Simulation summary

orthorhombic gadolinium ferrite was studied in revPBE, where its spin moment of Gd equals 6.80 μB and its spin moment of Fe equals 3.60 μB.